DFT results

Calculations on Ba3Pt2Zn intermetallic (space group Pnma, no. 62) with r²SCAN yield a shear modulus of 13 GPa and a Young's modulus of 35 GPa.

With r²SCAN, we obtain for As24 N8 Sn16 Tc1 Zn15 (space group P1, no. 1) a bulk modulus of 73 GPa.

Calculations on Al3BN4 (space group Cm) with r²SCAN yield a depth of the self-trapped hole's level of 1.11 eV and a hole self-trapping energy of 0.247 eV.

Calculations on a (110)-oriented surface of Ti3GaC (titanium gallium carbide) (space group Pm-3m, no. 221) with r²SCAN yield a work function of 2.65 eV.

With r²SCAN, we obtain for a (100)-oriented surface of V2CrRe intermetallic (space group Fm-3m, no. 225) a surface energy of 3.17 J/m².

With optB86b-vdW, we obtain for W3Te2 (tungsten telluride) (space group I4/mmm, no. 139) a calculated band gap of 0.00 eV.

Calculations on a (110)-oriented surface of Nb3Al2N (niobium aluminum nitride) (space group P4132, no. 213) with r²SCAN yield a work function of 4.08 eV.

With r²SCAN, we obtain for a (100)-oriented surface of CaPtSi3 (calcium platinum silicide) (space group I4mm, no. 107) an adsorption energy of H by r2SCAN of -0.40 eV.